{"compound": "HfZrVS6", "space_group": "R3", "method": "r2SCAN+rVV10", "remark": "doubtful: the cells may be in different spin or electronic states, so their differences needn't come from the stated change", "electronic density of states near the Fermi level (within about 0.2 eV) [states/eV per atom]": 0.526, "near-EF spin polarization [%]": 97.61, "maximum spin magnetic moment on a single atom [μ_B]": 1.228}
{"compound": "Pt3AgCu8", "space_group": "#12", "system": "(001) slab, t_film = 12.8 Å", "method": "EAM (force field)", "remark": "doubtful: the cells may differ in a second way, such as a distortion that only some of them made, so their differences needn't come from the stated change", "E_surf [J m-2]": 1.88}
{"compound": "D022 TaAl3", "system": "Mn_Ta center, 20% Mn-doped", "method": "LDA", "electronic density of states near the Fermi level (within about 0.4 eV) [states/eV per atom]": 0.240, "near-EF spin polarization [%]": 4.66, "net spin magnetization integrated over the cell [μ_B]": 1.957, "maximum spin magnetic moment on a single atom [μ_B]": 1.969}
{"compound": "Nb3Rh", "space_group": "#225", "method": "r²SCAN", "enthalpy of formation [eV atom⁻¹]": -0.24}
{"compound": "ordered CuZn1.5Hg0.5BSe4", "space_group": "#5", "method": "GGA-PBEsol", "mixing energy relative to CuHg2BSe4 and CuZn2BSe4 in the I-4 structure [meV per atom]": -0.706}
{"compound": "BaCoP2O7", "space_group": "#2", "system": "N_O center (site 2 of 7), 3.57% N-doped", "method": "GGA-PBEsol", "net spin magnetization integrated over the cell [μ_B]": 13, "maximum spin magnetic moment on a single atom [μ_B]": 2.600}
{"compound": "Ca3Pd2Au", "space_group": "#123", "system": "(110) slab, t_film = 9.9 Å", "method": "SCAN+rVV10", "electron work function [eV]": 3.02}
{"compound": "W3Mo3RhPt", "space_group": "P-4m2", "system": "neutral Rh-on-Pt antisite, 32-atom cell, from the pure elements", "method": "GGA-PBEsol", "energy of formation [eV]": 0.68}
{"compound": "Hf2ZrSe4Te2", "space_group": "#8", "method": "LDA", "remark": "doubtful: it includes the strain energy of another functional's geometry", "enthalpy of formation [eV atom⁻¹]": -1.18}
{"compound": "Cu4ZrS4", "space_group": "#121", "system": "(001) slab, t_film = 16.0 Å", "method": "HSE", "theoretical band-gap energy [eV]": 2.37}
{"compound": "Ru2Co3Ni2", "space_group": "#8", "system": "(010) slab, t_film = 7.1 Å", "method": "GGA-PBEsol", "average nearest-neighbor distance [Å]": 2.413, "extent of the slab's atomic coordinates along the surface normal [Å]": 5.255, "separation of the closest pair of atoms [Å]": 2.379}
{"compound": "Ba3Hf2MoO9", "space_group": "#164", "system": "V_Ba⁰ center (site 2 of 2), 30-atom supercell", "method": "GGA-PBEsol", "electronic density of states near the Fermi level (within about 0.4 eV) [states/eV per atom]": 0.245, "near-EF spin polarization [%]": 18.48, "net spin magnetization integrated over the cell [μ_B]": 0.838, "maximum spin magnetic moment on a single atom [μ_B]": 0.683}
{"compound": "Pd2Te3", "space_group": "#148", "system": "V_Pd⁰ center (8-fold site), supercell size: 40 atoms, chemical potential limit: Pd-rich", "method": "PET-MAD-S 1.6 (machine-learned potential)", "energy of formation [eV]": 0.50}
{"compound": "Sc2AgAuSn2S8", "space_group": "#44", "method": "r²SCAN", "enthalpy of formation [eV atom⁻¹]": -1.02}
{"compound": "Sr3Al2Ge2", "space_group": "#71", "system": "(010) slab, t_film = 4.8 Å", "method": "HISS", "electronic density of states near the Fermi level (within about 0.2 eV) [states/eV per atom]": 0.812}
{"compound": "MgY2Au", "space_group": "#123", "system": "(110) slab, t_film = 10.4 Å", "method": "HSE", "electronic density of states near the Fermi level (within about 0.2 eV) [states/eV per atom]": 0.636}
{"compound": "Nb6WAl", "space_group": "#200", "system": "V_W⁰ center, 32-atom supercell", "method": "OFR2", "electronic density of states near the Fermi level (within about 0.4 eV) [states/eV per atom]": 0.961}
{"compound": "Nb4Mo5", "space_group": "#164", "method": "HSE", "electronic density of states near the Fermi level (within about 0.4 eV) [states/eV per atom]": 0.472}
{"compound": "HfSn2S3Se3", "system": "neutral Sn-on-Se antisite (next to 2 Hf and 1 Sn) in a sheet, 27-atom cell, from the pure elements", "method": "r2SCAN+SOC", "remark": "doubtful: it includes the strain energy of another functional's geometry", "energy of formation [eV]": 2.30}
{"compound": "CoNiSi", "space_group": "#62", "system": "Mo_Co center, 25% Mo-doped", "method": "GGA-PBEsol", "electronic density of states near the Fermi level (within about 0.4 eV) [states/eV per atom]": 0.881, "near-EF spin polarization [%]": -18.52, "net spin magnetization integrated over the cell [μ_B]": 1.805, "maximum spin magnetic moment on a single atom [μ_B]": 0.777}
{"compound": "Sc4C2SbTe", "space_group": "#187", "system": "(11-20) slab, t_film = 6.9 Å", "method": "r²SCAN", "electron affinity (EA) [eV]": 3.42}
{"compound": "Sc4SnBiN2", "space_group": "#187", "system": "Sn_Sc⁰ center (site 1 of 2), 32-atom supercell", "method": "r²SCAN", "electronic density of states near the Fermi level (within about 0.4 eV) [states/eV per atom]": 0.420}
{"compound": "Ir6Cu6Al11Ga", "space_group": "#8", "system": "well-separated dopants", "method": "SOGGA", "remark": "doubtful: it includes the strain energy of another functional's geometry", "defect pairing energy (negative when pairing is favourable) [eV]": 0.008}
{"compound": "Hf2TiV2S10", "space_group": "#164", "system": "v_S⁰ center (site 2 of 5), 45-atom supercell, referenced to the pure elements", "method": "PET-OMat-S (machine-learned potential)", "remark": "doubtful: it includes the strain energy of another functional's geometry", "energy of formation [eV]": 1.49}